First-principles data

With r²SCAN, we obtain for a Zn atom (bonded to 4 O; 2.38 Å from the defect) at interstitial H (charge -1; as a hydroxyl; nearest metals Zn at 2.2 Å, Zn at 2.4 Å, Zn at 2.4 Å, In at 2.6 Å and Zn at 2.7 Å) in amorphous indium zinc oxide with an atomic In:Zn ratio of 1:3 (remark: such values missed their lab check; a learned potential made the glass; it may ionize in a larger cell; metals trap two of the electrons, and in HSE06 such forms are almost never as stable as charge +1; includes a lasting rearrangement of the glass) an electric quadrupole interaction constant C_Q(⁶⁷Zn) of 15.8 MHz and a quadrupolar asymmetry of 0.48.

Calculations on a Zn atom (neighbours O at 1.84, 1.90 and 2.02 Å; nearest metal Zn at 2.88 Å; 2.37 Å from the defect) at an O vacancy (charge +2; the missing O was bonded to 1 In, 1 Ga and 1 Zn; nearest metals Zn at 2.4 Å, In at 2.5 Å, Ga at 2.7 Å, Zn at 3.0 Å and In at 3.2 Å) in low-density a-InGaZnO<sub>4</sub> model with ρ = 5.53 g·cm⁻³ with r²SCAN (remark: such values missed their lab check; a learned potential made the glass; the sign means little, as η is near 1) yield an electric quadrupole interaction constant C_Q(⁶⁷Zn) of 43.4 MHz and a quadrupolar asymmetry of 0.91.

With r²SCAN with semicore states, we obtain for a Zn atom (bonded to 4 O at 1.95 to 2.03 Å) in amorphous In-Zn oxide (In:Zn = 1:1) (defect-free, quenched sample 2) (remark: such values missed their lab check; a learned potential made the glass) an electric quadrupole interaction constant C_Q(⁶⁷Zn) of 23.4 MHz.

With LAK on r²SCAN geometries, we obtain for a Zn atom (bonded to 4 O; 3.43 Å from the defect) at an O vacancy holding two H (charge +2; as one H on metal and a hydroxyl; the missing O was bonded to 2 In, 1 Ga and 1 Zn; nearest metals Ga at 1.7 Å, In at 2.2 Å, Zn at 2.6 Å, In at 2.7 Å and Ga at 3.7 Å) in amorphous indium gallium zinc oxide with an atomic ratio of In:Ga:Zn = 1:3:2 (remark: such values missed their lab check; a learned potential made the glass) an electric quadrupole interaction constant C_Q(⁶⁷Zn) of 33.3 MHz.

Calculations on a Zn atom (bonded to 4 O; 3.42 Å from the defect) at an O vacancy holding one H (charge +1; as H on metal; the missing O was bonded to 2 In and 1 Zn; nearest metals In at 1.8 Å, Zn at 1.9 Å, In at 2.1 Å, In at 3.3 Å and Zn at 3.4 Å) in amorphous indium gallium zinc oxide with an atomic ratio of In:Ga:Zn = 3:1:1 with r²SCAN (remark: such values missed their lab check; a learned potential made the glass; includes a lasting rearrangement of the glass) yield an electric quadrupole interaction constant C_Q(⁶⁷Zn) of 30.8 MHz and a quadrupolar asymmetry of 0.48.

Calculations on a Zn atom (bonded to 4 O; 2.52 Å from the defect) at interstitial H (charge +1; as a hydroxyl; nearest metals Zn at 2.2 Å, Zn at 2.5 Å, In at 2.6 Å, In at 2.7 Å and Ga at 2.9 Å) in amorphous indium gallium zinc oxide with an atomic ratio of In:Ga:Zn = 5:1:6 with LAK on r²SCAN geometries (remark: such values missed their lab check; a learned potential made the glass) yield an electric quadrupole interaction constant C_Q(⁶⁷Zn) of 29.6 MHz.

With r²SCAN, we obtain for a Zn atom (bonded to 4 O at 1.90 to 2.02 Å) in amorphous indium zinc oxide with an atomic In:Zn ratio of 1:5 (non-defective cell, melt-quench realization 2) (remark: such values missed their lab check; a learned potential made the glass) an electric quadrupole interaction constant C_Q(⁶⁷Zn) of 19.5 MHz and a quadrupolar asymmetry of 0.49.

Calculations on a Zn atom (bonded to 4 O; to 5 O without the defect; 2.63 Å from the defect) at an O vacancy (charge 0; the missing O was bonded to 2 Ga and 2 Zn; nearest metals Ga at 1.5 Å, Ga at 1.7 Å, Zn at 2.5 Å, Zn at 2.6 Å and Ga at 3.3 Å) in amorphous gallium zinc oxide with an atomic Ga:Zn ratio of 5:1 with LAK on r²SCAN geometries (remark: such values missed their lab check; a learned potential made the glass) yield an electric quadrupole interaction constant C_Q(⁶⁷Zn) of 19.6 MHz.

Calculations on a Zn atom (bonded to 5 O; 2.65 Å from the defect) at an O vacancy holding one H (charge -1; as H on metal; the missing O was bonded to 2 In and 1 Ga; nearest metals In at 1.9 Å, Ga at 2.1 Å, In at 2.3 Å, Zn at 2.7 Å and Zn at 3.2 Å) in amorphous indium gallium zinc oxide with an atomic ratio of In:Ga:Zn = 2:1:1 with r²SCAN (remark: such values missed their lab check; a learned potential made the glass; it may ionize in a larger cell; metals trap two of the electrons, and in HSE06 such forms are almost never as stable as charge +1) yield an electric quadrupole interaction constant C_Q(⁶⁷Zn) of -4.3 MHz and a quadrupolar asymmetry of 0.22.

With LAK on r²SCAN geometries, we obtain for a Zn atom (bonded to 3 O at 1.88 to 1.96 Å) in amorphous indium gallium zinc oxide with an atomic ratio of In:Ga:Zn = 1:2:1 (non-defective cell, melt-quench realization 3) (remark: such values missed their lab check; a learned potential made the glass) an electric quadrupole interaction constant C_Q(⁶⁷Zn) of 50.8 MHz.

With r²SCAN, we obtain for a Zn atom (bonded to 5 O; to 4 O without the defect; 1.92 Å from the defect) at an O vacancy (charge +2; the missing O was bonded to 2 In, 1 Ga and 1 Zn; nearest metals Zn at 1.9 Å, Ga at 2.0 Å, In at 2.4 Å, In at 2.6 Å and Ga at 3.3 Å) in amorphous indium gallium zinc oxide with an atomic ratio of In:Ga:Zn = 2:1:2 (remark: such values missed their lab check; a learned potential made the glass) an electric quadrupole interaction constant C_Q(⁶⁷Zn) of -4.0 MHz and a quadrupolar asymmetry of 0.69.

Calculations on a Zn atom (bonded to 4 O; 2.68 Å from the defect) at an O vacancy holding two H (charge 0; as two H on metals; the missing O was bonded to 2 Ga and 1 Zn; nearest metals Zn at 1.9 Å, Ga at 1.9 Å, Ga at 2.1 Å, Ga at 3.0 Å and Ga at 3.1 Å) in amorphous indium gallium zinc oxide with an atomic ratio of In:Ga:Zn = 1:1:4 with LAK on r²SCAN geometries (remark: such values missed their lab check; a learned potential made the glass; includes a lasting rearrangement of the glass) yield an electric quadrupole interaction constant C_Q(⁶⁷Zn) of 37.0 MHz.

With LAK on r²SCAN geometries, we obtain for a Zn atom (bonded to 4 O; 2.90 Å from the defect) at an O vacancy (charge +2; the missing O was bonded to 3 In and 1 Zn; nearest metals In at 2.4 Å, In at 2.4 Å, In at 2.4 Å, Zn at 2.9 Å and In at 3.2 Å) in amorphous indium gallium zinc oxide with an atomic ratio of In:Ga:Zn = 3:1:2 (remark: such values missed their lab check; a learned potential made the glass) an electric quadrupole interaction constant C_Q(⁶⁷Zn) of -23.5 MHz.

Calculations on a Zn atom (bonded to 4 O and 1 H; to 4 O without the defect; 2.17 Å from the defect) at an O vacancy holding two H (charge 0; as two H on metals; the missing O was bonded to 3 In; nearest metals In at 1.9 Å, In at 2.2 Å, In at 2.3 Å, Zn at 2.9 Å and Zn at 3.2 Å) in amorphous indium gallium zinc oxide with an atomic ratio of In:Ga:Zn = 4:2:3 with LAK on r²SCAN geometries (remark: such values missed their lab check; a learned potential made the glass) yield an electric quadrupole interaction constant C_Q(⁶⁷Zn) of 24.3 MHz.

Calculations on a Zn atom (bonded to 4 O; 3.91 Å from the defect) at an O vacancy holding two H (charge +2; as one H on metal and a hydroxyl; the missing O was bonded to 4 Zn; nearest metals Zn at 2.1 Å, Zn at 2.2 Å, Zn at 2.3 Å, Zn at 2.8 Å and Zn at 3.7 Å) in amorphous gallium zinc oxide with an atomic Ga:Zn ratio of 1:5 with HSE06 on r²SCAN geometries (remark: such values missed their lab check; a learned potential made the glass) yield an electric quadrupole interaction constant C_Q(⁶⁷Zn) of 20.7 MHz.

Calculations on a Zn atom (bonded to 4 O; 3.58 Å from the defect) at an O vacancy (charge +2; the missing O was bonded to 3 In and 1 Zn; nearest metals In at 2.3 Å, Zn at 2.5 Å, In at 2.7 Å, In at 3.2 Å and In at 3.3 Å) in amorphous indium zinc oxide with an atomic In:Zn ratio of 1:2 with HSE06 on r²SCAN geometries (remark: such values missed their lab check; a learned potential made the glass; the sign means little, as η is near 1) yield an electric quadrupole interaction constant C_Q(⁶⁷Zn) of -25.0 MHz.

With LAK on r²SCAN geometries, we obtain for a Zn atom (bonded to 4 O; 2.60 Å from the defect) at interstitial H (charge -1; as a hydroxyl; nearest metals Zn at 2.6 Å, In at 2.7 Å, In at 2.8 Å, Zn at 2.9 Å and In at 3.1 Å) in amorphous indium zinc oxide with an atomic In:Zn ratio of 2:1 (remark: such values missed their lab check; a learned potential made the glass; it may ionize in a larger cell; metals trap two of the electrons, and in HSE06 such forms are almost never as stable as charge +1) an electric quadrupole interaction constant C_Q(⁶⁷Zn) of 31.7 MHz.

Calculations on a Zn atom (bonded to 4 O at 1.94 to 2.19 Å) in amorphous indium gallium zinc oxide with an atomic ratio of In:Ga:Zn = 1:1:2 (non-defective cell, melt-quench realization 2) with r²SCAN (remark: such values missed their lab check; a learned potential made the glass) yield an electric quadrupole interaction constant C_Q(⁶⁷Zn) of 25.5 MHz and a quadrupolar asymmetry of 0.23.

Calculations on a Zn atom (bonded to 5 O; 3.48 Å from the defect) at an O vacancy (charge 0; the missing O was bonded to 3 In and 1 Ga; nearest metals In at 1.4 Å, Ga at 2.1 Å, In at 2.3 Å, In at 2.6 Å and Zn at 3.3 Å) in amorphous indium gallium zinc oxide with an atomic ratio of In:Ga:Zn = 3:2:1 with r²SCAN (remark: such values missed their lab check; a learned potential made the glass; it may ionize in a larger cell) yield an electric quadrupole interaction constant C_Q(⁶⁷Zn) of 18.2 MHz and a quadrupolar asymmetry of 0.40.

With HSE06 on r²SCAN geometries, we obtain for a Zn atom (bonded to 4 O; 2.80 Å from the defect) at interstitial H (charge -1; as H on metal; nearest metals In at 1.8 Å, Ga at 2.0 Å, Ga at 2.6 Å, Zn at 2.8 Å and In at 3.4 Å) in amorphous indium gallium zinc oxide with an atomic ratio of In:Ga:Zn = 5:1:3 (remark: such values missed their lab check; a learned potential made the glass; usually not the lowest form at this charge) an electric quadrupole interaction constant C_Q(⁶⁷Zn) of 33.1 MHz.

With LAK on r²SCAN geometries, we obtain for a Zn atom (bonded to 4 O; 3.30 Å from the defect) at interstitial H (charge -1; as H on metal; nearest metals Zn at 1.7 Å, Zn at 1.9 Å, Ga at 2.4 Å, Ga at 3.2 Å and Zn at 3.3 Å) in amorphous gallium zinc oxide with an atomic Ga:Zn ratio of 1:1 (remark: such values missed their lab check; a learned potential made the glass; usually not the lowest form at this charge; the sign means little, as η is near 1) an electric quadrupole interaction constant C_Q(⁶⁷Zn) of -22.2 MHz.

With HSE06 on r²SCAN geometries, we obtain for a Zn atom (with a share of the trapped electrons; neighbours O at 2.00, 2.01 and 2.04 Å; nearest metal Ga at 2.36 Å; 4.55 Å from the defect) at interstitial H (charge -1; as a hydroxyl; nearest metals Ga at 2.3 Å, Ga at 2.5 Å, Ga at 2.6 Å, Zn at 3.1 Å and Zn at 3.1 Å) in amorphous gallium zinc oxide with an atomic Ga:Zn ratio of 1:2 (remark: such values missed their lab check; a learned potential made the glass; metals trap two of the electrons, and in HSE06 such forms are almost never as stable as charge +1) an electric quadrupole interaction constant C_Q(⁶⁷Zn) of -25.9 MHz and a quadrupolar asymmetry of 0.49.

With r²SCAN with semicore states, we obtain for a Zn atom (bonded to 5 O at 1.97 to 2.23 Å) in amorphous indium gallium zinc oxide with an atomic ratio of In:Ga:Zn = 2:1:3 (non-defective cell, melt-quench realization 2) (remark: such values missed their lab check; a learned potential made the glass) an electric quadrupole interaction constant C_Q(⁶⁷Zn) of 15.7 MHz.

With LAK on r²SCAN geometries, we obtain for a Zn atom (bonded to 4 O; to 5 O without the defect; 2.53 Å from the defect) at an O vacancy (charge 0; the missing O was bonded to 2 Ga and 2 Zn; nearest metals Ga at 1.4 Å, Ga at 1.6 Å, Zn at 2.1 Å, Zn at 2.5 Å and Zn at 3.3 Å) in amorphous In-Ga-Zn oxide (In:Ga:Zn = 1:3:6) (remark: such values missed their lab check; a learned potential made the glass) an electric quadrupole interaction constant C_Q(⁶⁷Zn) of 39.6 MHz.